DFT results

With r2SCAN meta-GGA, we obtain for a free-standing (111) nanofilm (thickness 3.07 nm) of Al₃Sc (scandium trialuminide) (No. 221) (13-atomic-layer slab, ordered H adsorption on the top side at a coverage of 3.5 × 10¹⁴ atoms/cm²) a z(H) − z(highest film atom) of 0.85 Å, a d_min(H_ads–Al) of 1.87 Å and a d_min(H_ads–Sc) of 2.04 Å. Calculations on a free-standing (0001) nanofilm (thickness 0.64 nm) of Ru (elemental ruthenium) (No. 194) (3-atomic-layer slab, ordered H adsorption on the top side at a coverage of 7.9 × 10¹⁴ atoms/cm²) with r2SCAN meta-GGA yield a z(H) − z(highest film atom) of 1.04 Å and a d_min(H_ads–Ru) of 1.87 Å. With r2SCAN meta-GGA, we obtain for a free-standing (101) nanofilm (thickness 0.75 nm) of CuAl₂ (copper dialuminide) (No. 140) (12-atomic-layer slab, Al-terminated on both sides, unrelaxed spacing of 0.34 Å to the subsurface Cu layer, ordered H adlayer of 4.3 atoms/nm² on the top surface) a z(H) − z(highest film atom) of 1.09 Å, a d_min(H_ads–Cu) of 1.68 Å and a d_min(H_ads–Al) of 1.72 Å. With r2SCAN meta-GGA, we obtain for a free-standing (110) nanofilm (thickness 1.05 nm) of RuAl (ruthenium monoaluminide) (No. 221) (5-atomic-layer slab, ordered H adsorption on the top side at a coverage of 7.9 × 10¹⁴ atoms/cm²) (remark: magnetic here, unlike the bulk, perhaps spuriously) a z(H) − z(highest film atom) of 0.97 Å, a d_min(H_ads–Ru) of 1.82 Å and a d_min(H_ads–Al) of 2.06 Å.